Calculated properties

HISS gives interstitial H near the interface of monoclinic HfO2(001) on amorphous SiO2 (2.3 Å into the monoclinic HfO2 from interface 2, bonded to 1 O at charge +1, bonded to 2 Hf at charge -1) (remark: one site in one model; shallow levels aren't counted; its depth differs with its charge) a favored charge state at EF = EV of monoclinic HfO2 of 1 e and a stable charge state at EF = E_CBM of monoclinic HfO2 of -1 e.